First-principles data

Formula & System & Method & Specific surface energy [J/m^2] & observed \\
\hline
tiemannite (mercury selenide) & (110) surface plane, slab thickness = 6.6 Å & DFT-PBE & 0.16 & - \\
cubic niobium carbide & (001) surface plane, slab thickness = 17.9 Å & SevenNet-l3i5 (machine-learned potential) & 1.58 & NbC (Fm-3m): mean surface energy 2.35 J/m² \\